Simulation summary

1. a-HfO2 slab with 6.7 surface OH per nm², reaction O-H* + Hf(NMe2)4 → O-Hf(NMe2)3* + HNMe2 (Hf(NMe2)4 = tetrakis(dimethylamido)hafnium) at a full inhibitor layer of CF3C2H4SH (bound by CF3C2H4SH + OH* → C3H4SF3* + H2O; 3.3 per nm²), slab cell with a surface area of 1.19 nm²: optB88-vdW//r2SCAN+rVV10 (remark: not checked against measurements; an unconfirmed saddle; one patch of a glass that a learned potential made) transition-state energy (relative to the separated reactants) -0.54 eV, activation barrier (from the adsorbed state) 0.52 eV, shift of the transition-state energy by the inhibitor (inhibited less uninhibited surface, each at its best site) 1.47 eV
2. dried a-SiO2 with strained, exposed Si sites and 1.4 free OH/nm², reaction Ru(EtCp)2 → RuC14H17* + H* (Ru(EtCp)2 = bis(ethylcyclopentadienyl)ruthenium) at a full inhibitor layer of butanethiol (bound by BuSH → C4H9S* + H*; 0.7 per nm²), slab cell with a surface area of 1.45 nm²: rev-vdW-DF2//r2SCAN+rVV10 (remark: not checked against measurements; from a constrained structure, not a true saddle; one patch of a glass that a learned potential made; the slab has a lower form) transition-state energy (relative to the separated reactants) 1.08 eV, activation barrier (from the adsorbed state) 1.90 eV
3. Si(100)-(2×1), with one OH and one H on each dimer, and every OH on the same side of the row, MoCl5 adsorbed on a full inhibitor layer of (dimethylamino)trimethylsilane (bound by SiMe3(NMe2) + H* → SiC3H9* + C2H7N; 3.4 per nm²), 1.18 nm² cell: transition-state theory on optB88-vdW//r2SCAN+rVV10 (remark: not checked against measurements; with estimated vibrations) Arrhenius activation energy of molecular desorption (400 °C) 0.67 eV, log10 of the rate constant of molecular desorption in s⁻¹ (250 °C) 10.1, log10 of the rate constant of molecular desorption in s⁻¹ (400 °C) 11.6, log10 of the rate constant of molecular desorption in s⁻¹ (550 °C) 12.4
4. clean Ru(0001), reaction [C8H19O3P]* + Ru(tmm)(CO)3 → [C8H19O3P]Ru(tmm)(CO)2* + CO (Ru(tmm)(CO)3 = tricarbonyl(trimethylenemethane)ruthenium) at a full inhibitor layer of octylphosphonic acid (bound by OctPO3H2 → PC8H18O3* + ½ H2; 5.7 per nm²), 1.57 nm² surface unit cell, gas-phase pressure of 10 Pa: transition-state theory on r2SCAN+rVV10 (remark: not checked against measurements; a structure isn't fully relaxed; an inhibitor lifts off the surface, over an unknown barrier; from a constrained structure, not a true saddle; the final products' energy is unknown; with estimated vibrations) log10 of the net rate per site in s⁻¹, ignoring competing reactions (150 °C) -45.5, log10 of the net rate per site in s⁻¹, ignoring competing reactions (250 °C) -37.1, log10 of the net rate per site in s⁻¹, ignoring competing reactions (350 °C) -31.3